Calculated properties

Formula	Space group	Case	Theory	Q_Bader(Mn), q = +1 [e]	Q_Bader(Mn), q = 0 [e]	Q_Bader(Mn), q = -1 [e]	Q_Bader(Mn), q = -2 [e]
tungstenite (tungsten disulfide)	P6₃/mmc	tungsten-site manganese	r2SCAN+rVV10	0.96	1.05	1.09	1.13